First-principles data

compound	case	functional	Zn–Se(leaving group) Wiberg bond index	IAO charge on the central Zn atom [e]	net atomic charge of the leaving Se from IAO population analysis [e]
reaction intermediate for oxidation of the Zn-Se bond in Zn(OH)(H<sub>2</sub>O)<sub>2</sub>-SeH (ZnSe cluster) by aqueous Br<sub>2</sub>	3 further explicit waters, etchant at 1 mol/L, multistep oxidation; at this point: with the bond whole and no new group other than water on the metal	ωB97M-V/SMD//B3LYP-D4	0.27	1.50	-0.06